Calculated properties

With ωB97X-D3(BJ), we obtain for gaseous NCl3 (name: nitrogen trichloride) a zero-point energy of 0.187 eV.
With r2SCAN+rVV10, we obtain for MoO2Cl2 adsorbed on a full inhibitor layer of butylphosphonic acid (bound by BuPO3H2 + OH* → PC4H10O3* + H2O; 3.4 per nm²), less one molecule per cell, on amorphous MoO₃ slab with a surface OH density of 4.1 per nm², modeling the native oxide on molybdenum (slab cell with a surface area of 1.46 nm²) (remark: one patch of a glass that a learned potential made; the reference layer relaxed to a lower form) a shortest distance from the molecule's Mo to an inhibitor's O of 2.35 Å, a height of the precursor's Mo above the undisturbed layer's top heavy atom of -1.6 Å and a net Bader charge of the adsorbed molecule of -0.08 e.
With PBEsol + Kubo-Greenwood, we obtain for random substitution of carbon by oxygen in tungsten monocarbide (WC) (P6̄m2) (12% of C sites, equivalent to 5.9 per 100 total lattice sites, no thermal vibrations, isotropic average) (remark: not checked against measurements; over 15% unsure, as the sampled cells differ) a residual resistivity of 17.1 μΩ cm and a residual resistivity per defect concentration of 2.9 μΩ cm per % of sites.
Calculations on ruthenium monoaluminide (RuAl) (Pm3̄m) (uniaxial deformation normal to the (100) planes, Poisson effect suppressed) with RPBE (remark: past the first instability in r2SCAN) yield a true tensile stress (at 18% tensile strain) of 30.5 GPa and a true tensile stress (at 21% tensile strain) of 31.8 GPa.
Calculations on gadolinium–silicon co-doped tetragonal HfO₂ (P42/nmc), on 6.25% and 3.12% of cation sites respectively, with 1.56% of O sites vacant as compensation (stress-free, Hf₂₉Gd₂SiO₆₃ SQS supercell, one configuration) with DFT (LDA) (remark: the same calculation in r2SCAN+rVV10 missed its lab check; the tetragonal cell is distorted, and is tetragonal only on average) yield an energy relative to the polar Pca21 phase of -13.2 meV per formula unit.
Calculations on a free-standing (001) slab of monoclinic (P21/c) HfO₂ with 6 cation layers (2×1 cell, bare, doped with 1 Al for Hf and 1 interstitial H per 53 Å² cell, dopants in the outermost cation layer) with r2SCAN on r2SCAN+rVV10 geometries (remark: not checked against measurements) yield a solution energy (taking up corundum and H2O and giving off monoclinic HfO2) of -1.394 eV per Al and a change on doping in the vacuum-level step (face near the dopants minus far face) of -0.07 eV.
With r2SCAN-D4//ωB97X-D3(BJ), we obtain for the gas-phase dissociative electron attachment e⁻ + NiF(dmamp) → Ni(dmamp)⁻ + F (dmamp: 1-dimethylamino-2-methyl-2-propoxo) (remark: not checked against measurements; a ground state's spin is unsure) a thermochemical threshold energy at 0 K of 5.03 eV.
With r2SCAN with semicore states, we obtain for the 12 Ga atoms in a-In–Ga–Zn–O with cation ratio In:Ga:Zn = 3:1:2 (quenched structure 2, no defects) (remark: such values missed their lab check; a learned potential made the glass) a mean size of the quadrupole coupling C_Q of ⁷¹Ga (over all) of 18.9 MHz, a mean size of the quadrupole coupling C_Q of ⁷¹Ga (over the 6 bonded to 4 O) of 20.3 MHz and a mean size of the quadrupole coupling C_Q of ⁷¹Ga (over the 5 bonded to 5 O) of 16.9 MHz.
With PBEsol on r2SCAN+rVV10 geometries, we obtain for the 180° DW on (101̄0) in wurtzite-type Al₀.₈₃₃Mg₀.₀₈₃Hf₀.₀₈₃N (zigzag-type IDB*, one random solid-solution snapshot, N = 216 sites) (remark: not checked against measurements) a wall energy of 206 mJ/m².
With RPBE at r2SCAN's lattice, we obtain for the Oᵢ-V_Si associate in β-trisilicon tetranitride (P6₃/m) (C1-symmetric defect with net charge +3) a mean distance from O to 2 N neighbours (for the defect's O) of 1.420 Å.
With unimolecular rate theory on PBE0-D3(BJ), we obtain for gaseous CHCCHCHCCH (10 Pa in 100 Pa of N2) (remark: the same calculation in ωB97M-V missed its lab check on main-group rates; faster routes may be missing) a log10 of an upper bound on the total one-step unimolecular decomposition rate in s⁻¹ (100 °C) of -39.0, a log10 of an upper bound on the total one-step unimolecular decomposition rate in s⁻¹ (200 °C) of -27.0, a log10 of an upper bound on the total one-step unimolecular decomposition rate in s⁻¹ (300 °C) of -19.1, a log10 of an upper bound on the total one-step unimolecular decomposition rate in s⁻¹ (400 °C) of -13.6 and a temperature at which an upper bound on the total one-step unimolecular decomposition rate reaches 0.01 s⁻¹ of 790 °C.
Calculations on the gas-phase dissociative electron attachment e⁻ + SiEtCl → SiCl + C2H5⁻ with B2GP-PLYP-D3(BJ)//ωB97X-D3(BJ) (remark: not checked against measurements) yield a thermochemical threshold energy at 0 K of 3.22 eV.
Calculations on the gas-phase dipolar dissociation e⁻ + Te(SiH₃) → SiH₃⁺ + Te⁻ + e⁻ with PBE0-D3(BJ)//ωB97X-D3(BJ) (remark: not checked against measurements) yield a thermochemical threshold energy at 0 K of 8.99 eV.
With r2SCAN+rVV10, we obtain for a free-standing (001) film of 6 cation layers cut from monoclinic (P21/c) ZrO2 (with 1 × (3 O replaced by 2 N) on each face per 27 Å² cell) (remark: not checked against measurements) a surface stress along the cell's 5.13 Å edge (positive if tensile) of -0.24 N/m, a surface stress perpendicular to the cell's 5.13 Å edge (positive if tensile) of 4.90 N/m and a magnitude of the shear surface stress along the cell's 5.13 Å edge of 4.27 N/m.
With optB88-vdW//rev-vdW-DF2, we obtain for N₂ adsorbed on (0001)-oriented Ru precovered with ethylbenzene at 1.3 × 10¹⁴ molecules/cm² (1.59 nm² cell, PhEt: ethylbenzene) (remark: the same calculation in rev-vdW-DF2 missed its lab check on clean surfaces) an adsorption energy (negative if bound) of -0.74 eV.
Calculations on the point defect Pᵢ in GeAsSe (Pnna) with G0W0 from r2SCAN + r2SCAN+rVV10 relaxation energies (remark: a lower state may be missing; a charge may not be stable; not converged with the cell's size; not checked against measurements) yield a transition level above valence band (+1/0) of 0.86 eV.
With B2GP-PLYP-D3(BJ)//ωB97X-D3(BJ), we obtain for the gas-phase dissociation GeMe3(OiPr) → GeMe3 + OiPr (remark: not checked against measurements) a bond dissociation energy at 0 K of 4.15 eV.
With HSE06 at r2SCAN's lattice, we obtain for interstitial H in HfO2 (Pca21) (charge -1, C1 symmetry) a mean distance from H to 2 Hf neighbours (for the defect's H, 96-site cell, one k-point) of 1.967 Å.
With DFT (r2SCAN), we obtain for a Ga atom (bonded to 4 O; 3.37 Å from the defect) at an O vacancy (charge +2; the missing O was bonded to 1 In, 1 Ga and 1 Zn; nearest metals In at 2.3 Å, Zn at 2.4 Å, Ga at 2.8 Å, In at 3.1 Å and Ga at 3.4 Å) in low-density amorphous structure of InGaZnO₄ at 5.24 grams per cubic centimetre (remark: such values missed their lab check; a learned potential made the glass) a quadrupole coupling C_Q of ⁷¹Ga of 17.9 MHz and a field-gradient asymmetry η of 0.43.
Calculations on In–N bond cleavage in In(OH)F(H₂O)-NHIn(OH)₂(H₂O) (a cluster model of InN) by HF₂⁻ in aqueous solution (plus 3 explicit H2O, etchant conc. 1 M, route beginning with attachment of the incoming group to the metal) with B3LYP-D4/C-PCM (remark: this method missed its lab check; the metal has fewer neighbors than in many solids, so may react far more easily than its film; the metal may hold too few waters; ωB97M-V's barriers on metals are below measured ones; forms with a further bridge, which can be much lower, were left out) yield a Gibbs energy rise at 25 °C (between the two points that set ωB97M-V's barrier) of 74.4 kJ/mol.
With RPBE + transition-state theory with a kT/h prefactor, we obtain for normal In-O bond near the interface of a-HfO₂ on a-In₂O₃ (1.1 Å into the amorphous In2O3 from interface 2, total charge 0, reaction: In-O + H2 → In-H + H-O) (remark: one path at one site in one model; an end point may not be fully relaxed; not checked against measurements) a log10 of the zero-point-corrected forward rate per second (at 125 °C) of 9.6, a log10 of the zero-point-corrected forward rate per second (at 400 °C) of 11.2, a log10 of the zero-point-corrected reverse rate per second (at 125 °C) of 7.6 and a log10 of the zero-point-corrected reverse rate per second (at 400 °C) of 10.0.
Calculations on an O atom (bonded to 3 Ge of the surface) of reacted O2 (split into 2 × O (on Ge)) on bare Ge(100) in the p(2×2) buckled-dimer reconstruction (adsorbed at an areal density of 0.78/nm²) with HSE06 ΔSCF on r2SCAN+rVV10 geometries (remark: other products may be lower) yield a core-level O 1s binding energy (from the vacuum level of the adsorbate-free surface, calibrated to one measured line) of 535.41 eV.
Calculations on the gas-phase dissociation Hhfac⁻ → CF3CCHC(O)CF3 + OH⁻ (parent molecule: hexafluoroacetylacetone (enol)) with ωB97M-V//ωB97X-D3(BJ) (remark: not checked against measurements) yield a dissociation energy at 0 K of 5.18 eV.
Calculations on the point defect Ruᵢ in rhombohedral diantimony tritelluride (R3̄m) with r2SCAN+rVV10 with HSE06 band edges (remark: an unsure finite-size correction; a lower state may be missing; this method missed its lab check on levels) yield a zero phonon line (electron capture at charge +1) of 0.22 eV, a relaxation energy (electron capture at charge +1) of 0.03 eV and an emission width at 300 K (electron capture at charge +1) of 0.09 eV.